{"compound": "an extra Br atom in amorphous Ti35Si22N43", "system": "in one cell, at the highest saddle of the easiest endless path, with nearby atoms Ti 2.40, Ti 2.42, Ti 2.44, N 2.57, Ti 2.59, N 2.71, Ti 2.74 Å away, without zero-point energy", "method": "RPBE on rescaled r2SCAN geometries", "remark": "not checked against measurements; a saddle's energy may be too low, if the glass itself settled; for H in metallic glasses such barriers are mostly above the measured ones; a learned potential made the glass", "per-atom activation energy of the permeation coefficient with Br2 gas as the reference state [eV]": 4.80}
{"compound": "single F atom inserted into amorphous Ru72B28", "system": "in one cell, at the highest saddle of the easiest endless path, with nearby atoms Ru 2.06, Ru 2.08, Ru 2.08, Ru 2.14, Ru 2.60 Å away, without zero-point energy", "method": "DFT-r2SCAN", "remark": "not checked against measurements; for H in metallic glasses such barriers are mostly above the measured ones; a learned potential made the glass", "per-atom activation energy of the permeation coefficient with F2 gas as the reference state [eV]": 1.51}
{"compound": "single O atom inserted into amorphous W64B20N16", "system": "avg. over cells, w/o ZPE", "method": "RPBE on rescaled r2SCAN geometries", "remark": "not checked against measurements; an unconverged hop may be higher; for H in metallic glasses such barriers are mostly above the measured ones; a learned potential made the glass", "energy barrier to permeation per permeating atom measured from gas-phase O2 (S = 1) [eV]": -0.02}
{"compound": "single F atom inserted into amorphous Al60Ti40", "system": "in one cell, at the highest saddle of the easiest endless path, with nearby atoms Al 1.84, Ti 2.12, Al 2.20 Å away, without zero-point energy", "method": "DFT-r2SCAN", "remark": "not checked against measurements; for H in metallic glasses such barriers are mostly above the measured ones; a learned potential made the glass", "per-atom activation energy of the permeation coefficient with F2 gas as the reference state [eV]": -2.35, "activation energy of the diffusion coefficient [eV]": 1.40}
{"compound": "single C atom inserted into amorphous Ru80P20", "system": "avg. over cells, w/o ZPE", "method": "PBEsol on rescaled r2SCAN geometries", "remark": "not checked against measurements; for H in metallic glasses such barriers are mostly above the measured ones; a learned potential made the glass", "EP per atom, from diamond [eV]": 1.88, "activation energy of the diffusion coefficient [eV]": 1.47}
{"compound": "single Cl atom inserted into amorphous Ru70Ta30", "system": "in one cell, at the highest saddle of the easiest endless path, with nearby atoms Ru 2.29, Ru 2.37, Ta 2.38, Ta 2.42, Ru 2.48, Ru 2.68, Ta 3.01 Å away, without zero-point energy", "method": "PBEsol on rescaled r2SCAN geometries", "remark": "not checked against measurements; for H in metallic glasses such barriers are mostly above the measured ones; a learned potential made the glass", "per-atom activation energy of the permeation coefficient with Cl2 gas as the reference state [eV]": 2.43, "activation energy of the diffusion coefficient [eV]": 2.00}
{"compound": "single O atom inserted into amorphous Ni60Nb40", "system": "in one cell, at the highest saddle of the easiest endless path, with nearby atoms Ni 1.96, Nb 2.00, Nb 2.06, Ni 2.10, Nb 2.43 Å away, without zero-point energy", "method": "DFT-r2SCAN", "remark": "not checked against measurements; an unconverged hop may be higher; for H in metallic glasses such barriers are mostly above the measured ones; a learned potential made the glass", "energy barrier to permeation per permeating atom measured from gas-phase O2 (S = 1) [eV]": -1.80, "activation energy of the diffusion coefficient [eV]": 1.55}
{"compound": "an extra B atom in amorphous WN", "system": "in one cell, at the highest saddle of the easiest endless path, with nearby atoms N 1.48, N 1.50, W 2.14, W 2.31, W 2.60 Å away, without zero-point energy", "method": "PBEsol on rescaled r2SCAN geometries", "remark": "not checked against measurements; for H in metallic glasses such barriers are mostly above the measured ones; a learned potential made the glass", "Ea for permeation per atom, referenced to α-rhombohedral B [eV]": 2.12}
{"compound": "an extra F atom in amorphous Ir45Ta55", "system": "in one cell, at the highest saddle of the easiest endless path, with nearby atoms Ta 2.03, Ta 2.12, Ta 2.15, Ta 2.40 Å away, without zero-point energy", "method": "PBEsol on rescaled r2SCAN geometries", "remark": "not checked against measurements; for H in metallic glasses such barriers are mostly above the measured ones; a learned potential made the glass", "per-atom activation energy of the permeation coefficient with F2 gas as the reference state [eV]": -0.26}
{"compound": "single O atom inserted into amorphous Ru46W28N26", "system": "avg. over cells, w/o ZPE", "method": "DFT-r2SCAN", "remark": "not checked against measurements; leaves out a cell with no converged saddle; for H in metallic glasses such barriers are mostly above the measured ones; a learned potential made the glass", "energy barrier to permeation per permeating atom measured from gas-phase O2 (S = 1) [eV]": -0.18}
{"compound": "single H atom inserted into amorphous Ti47N33O20", "system": "in one cell, at the highest saddle of the easiest endless path, with nearby atoms O 1.24, N 1.37, Ti 2.08, Ti 2.33 Å away, without zero-point energy", "method": "DFT-r2SCAN", "remark": "not checked against measurements; for H in metallic glasses such barriers are mostly above the measured ones; a learned potential made the glass", "per-atom activation energy of the permeation coefficient with H2 gas as the reference state [eV]": 1.42, "activation energy of the diffusion coefficient [eV]": 1.89}
{"compound": "single He atom inserted into amorphous WN", "system": "in one cell, at the highest saddle of the easiest endless path, with nearby atoms N 1.97, N 2.00, N 2.01, N 2.10, W 2.16, W 2.44, W 2.51, W 2.72 Å away, without zero-point energy", "method": "DFT-r2SCAN", "remark": "not checked against measurements; for H in metallic glasses such barriers are mostly above the measured ones; a learned potential made the glass", "permeation activation energy per atom relative to He gas [eV]": 2.82, "activation energy of the diffusion coefficient [eV]": 2.27}
{"compound": "an extra O atom in amorphous ZrB2", "system": "mean over cells, without zero-point energy", "method": "PBEsol on rescaled r2SCAN geometries", "remark": "not checked against measurements; a cell of the glass isn't fully settled; the settled glass's own saddles weren't calculated, which makes the barrier unsure; for H in metallic glasses such barriers are mostly above the measured ones; a learned potential made the glass", "energy barrier to permeation per permeating atom measured from gas-phase O2 (S = 1) [eV]": -1.29}
{"compound": "single F atom inserted into amorphous W64B20N16", "system": "single-cell result, rate-determining transition state of the easiest path percolating through the periodic cell, local environment B 1.95, W 2.01, W 2.10 Å, without zero-point energy", "method": "PBEsol on rescaled r2SCAN geometries", "remark": "not checked against measurements; one hop may have a higher saddle; for H in metallic glasses such barriers are mostly above the measured ones; a learned potential made the glass", "per-atom activation energy of the permeation coefficient with F2 gas as the reference state [eV]": 0.63}
{"compound": "single He atom inserted into amorphous Ta2N", "system": "in one cell, at the highest saddle of the easiest endless path, with nearby atoms Ta 1.91, Ta 1.95, N 2.13, Ta 2.21 Å away, without zero-point energy", "method": "RPBE on rescaled r2SCAN geometries", "remark": "not checked against measurements; a cell of the glass isn't fully settled; the settled glass's own saddles weren't calculated, which makes the barrier unsure; for H in metallic glasses such barriers are mostly above the measured ones; a learned potential made the glass", "permeation activation energy per atom relative to He gas [eV]": 4.28, "activation energy of the diffusion coefficient [eV]": 2.97}
{"compound": "an extra O atom in amorphous Ti42C17N41", "system": "in one cell, at the highest saddle of the easiest endless path, with nearby atoms Ti 1.80, N 2.20, Ti 2.22 Å away, without zero-point energy", "method": "RPBE on rescaled r2SCAN geometries", "remark": "not checked against measurements; a cell of the glass isn't fully settled; the settled glass's own saddles weren't calculated, which makes the barrier unsure; for H in metallic glasses such barriers are mostly above the measured ones; a learned potential made the glass", "energy barrier to permeation per permeating atom measured from gas-phase O2 (S = 1) [eV]": -0.60, "activation energy of the diffusion coefficient [eV]": 2.75}